Computed values

We ran HISS on the Ti2Co2Cu(101) surface (space group No. 127) (film 10.5 angstroms in thickness) and found that its calculated band gap is 0.00 eV.
When the Ti5GaSb2(101) surface (space group No. 140) (film 6.9 angstroms in thickness) is calculated with hybrid DFT (HSE06), the calculated band gap is 0.00 eV.
We ran hybrid DFT (HSE06) on Sn2Ge6SeS3Te4 (space group No. 6) and found that its calculated band gap is 0.49 eV.
When NbRuP (space group No. 62) is calculated with HSEsol, the calculated band gap is 0.00 eV.
We ran WC on Ag2TlAsS4 (space group No. 23) and found that its calculated band gap is 0.69 eV.
We ran hybrid DFT (HSE06) on the (100) surface of Sr2CuOsO6 (space group I4/m) (5.3 Å film) and found that its calculated band gap is 1.60 eV.
We ran HSE12s on the Mn2CoAl2B2(100) surface (space group No. 65) (film 5.7 angstroms in thickness) and found that its calculated band gap is 0.00 eV.
We ran DFT (LDA) on the (110) surface of HfTiAuCu (space group P4mm) (4.6 Å film) and found that its calculated band gap is 0.00 eV.